DFT results

α-alumina, Sb atom occupying an Al lattice site (SbAl), charge -3, spin 1/2, about C1 symmetry, nucleus: Al with 6 O at 1.82 to 1.99 Å, 4.65 Å from the atom with the most spin
functional: HSE
remark: this charge is never the stable one; the isotropic part lacks core polarization
principal ²⁷Al hyperfine value (smallest in size): 30.2 MHz
principal ²⁷Al hyperfine value (middle in size): 30.3 MHz
principal ²⁷Al hyperfine value (largest in size): 35.0 MHz